First-principles data

With r2SCAN meta-GGA, we obtain for Pt on Al's site in alpha-Al2O3 [R-3c] (charge -3, Pt relaxed off the site) a distance from Pt to O (the nearest O among the neighbors of Pt and of its starting site) of 1.96 Å, a stretching force constant between Pt and O (the nearest O among the neighbors of Pt and of its starting site) of 20.9 eV/Å², a distance from Pt to O (the 2nd nearest O among the neighbors of Pt and of its starting site) of 1.99 Å, a stretching force constant between Pt and O (the 2nd nearest O among the neighbors of Pt and of its starting site) of 17.9 eV/Å², a distance from Pt to O (the 3rd nearest O among the neighbors of Pt and of its starting site) of 2.36 Å and a stretching force constant between Pt and O (the 3rd nearest O among the neighbors of Pt and of its starting site) of 4.0 eV/Å².